{"compound": "NbTaMnO6", "space_group": "P2_12_12, no. 18", "method": "r2SCAN+U", "mean Bader atomic volume of manganese [Å^3]": 9.7, "mean Bader atomic volume of tantalum [Å^3]": 9.3, "mean Bader atomic volume of niobium [Å^3]": 9.3, "mean Bader atomic volume of oxygen [Å^3]": 13.0}
{"compound": "CuHf4N2", "space_group": "Cmcm, no. 63", "method": "DFT-r2SCAN", "density of states at the Fermi level with spin-orbit coupling [per eV per atom]": 0.36, "spin-orbit-corrected cohesive energy E_coh [eV per atom]": 6.60}
{"compound": "Al4RhFeY2", "space_group": "Amm2, no. 38", "method": "DFT-r2SCAN", "Y 4d partial density of states at the Fermi level per eV per Y atom": 0.83, "Fe 3d partial density of states at the Fermi level per eV per Fe atom": 0.95, "Rh 4d partial density of states at the Fermi level per eV per Rh atom": 0.40, "Al 3p partial density of states at the Fermi level per eV per Al atom": 0.42}
{"compound": "Al2Ir3Ta", "space_group": "P4/mmm, no. 123", "method": "DFT-r2SCAN", "average volume per atom [Å³/atom]": 14.2}
{"compound": "Sr2PdHfO6", "space_group": "P21/c", "method": "DFT-r2SCAN", "electron density-of-states effective mass [mₑ]": 2.5, "electron effective density of states (Nc) at room temperature [cm^-3]": 1e+20, "energy offset of the second conduction band from the first [eV]": 0.00, "effective mass of a hole (m*_h) [mₑ]": 3.8, "density of states effective mass of holes [mₑ]": 9.2, "hole effective density of states (Nv) at room temperature [cm^-3]": 7e+20}
{"compound": "ZnNaF4", "space_group": "P2_1/c, no. 14", "method": "DFT-r2SCAN", "VBM offset between the two spin channels [eV]": 0.03, "width of the fully spin-polarized energy window above the CBM [eV]": 6.43}
{"compound": "Ba5Ge2As", "space_group": "I4/mcm", "method": "DFT-r2SCAN", "mean Bader atomic volume of barium [Å^3]": 32.9, "mean Bader atomic volume of germanium [Å^3]": 40.1, "mean Bader atomic volume of arsenic [Å^3]": 49.5}
{"compound": "Zn7Cu", "space_group": "Fm-3m, no. 225", "method": "DFT-r2SCAN", "R(450 nm) [%]": 85, "R(550 nm) [%]": 88, "R(633 nm) [%]": 89, "R(650 nm) [%]": 89}
{"compound": "AlTi4N2", "space_group": "Cmcm, no. 63", "method": "DFT-r2SCAN", "unsigned quadrupole coupling constant (QCC) of N [MHz]": 0.382, "max. NQR freq. (N) [MHz]": 0.325}
{"compound": "Pd5RhTi6", "space_group": "Immm, no. 71", "method": "DFT-r2SCAN", "shear modulus of elasticity [GPa]": 63.3, "Young modulus [GPa]": 169, "lateral contraction ratio ν": 0.34, "calculated density [g/cc]": 8.33, "modulus of hydrostatic compression [GPa]": 170, "universal anisotropy index A^U": 1.1}
{"compound": "Cu11Sr", "space_group": "I4_1/amd, no. 141", "method": "DFT-r2SCAN", "imaginary part of the dielectric constant due to interband transitions at 3 eV": 8.5, "imaginary part of the dielectric constant due to interband transitions at 5 eV": 3.8}
{"compound": "PtRhTa", "space_group": "Imm2, no. 44", "method": "DFT-r2SCAN", "Ta 5d partial density of states at the Fermi level per eV per Ta atom": 0.71, "Rh 4d partial density of states at the Fermi level per eV per Rh atom": 0.50, "Pt 5d partial density of states at the Fermi level per eV per Pt atom": 0.32}
{"compound": "In2ZnLa4", "space_group": "R-3m, no. 166", "method": "DFT-r2SCAN", "remark": "metallic, and in good metals electrons carry most of the heat", "B/G": 2.89, "v_l [km/s]": 3.09, "S-wave velocity V_S [km/s]": 1.51, "average sound velocity [km/s]": 1.69, "Debye temperature (Θ_D) [K]": 157, "theoretical minimum κ_L [W/m·K]": 0.33}
{"compound": "Zn2Pd9Mn", "space_group": "P4/mmm, no. 123", "method": "DFT-r2SCAN", "shear modulus of elasticity [GPa]": 44.7, "Young modulus [GPa]": 123, "lateral contraction ratio ν": 0.38, "calculated density [g/cc]": 10.8, "modulus of hydrostatic compression [GPa]": 167, "universal anisotropy index A^U": 1.7}
{"compound": "Co2MnHf", "space_group": "P4/mmm, no. 123", "method": "DFT-r2SCAN", "remark": "metallic, and in good metals electrons carry most of the heat", "B/G": 1.69, "v_l [km/s]": 5.29, "S-wave velocity V_S [km/s]": 3.04, "average sound velocity [km/s]": 3.38, "Debye temperature (Θ_D) [K]": 420, "theoretical minimum κ_L [W/m·K]": 1.1}
{"compound": "Ca2PO3N", "space_group": "Pnma, no. 62", "method": "GW (G0W0 from r2SCAN)", "computed band gap E_g [eV]": 6.57}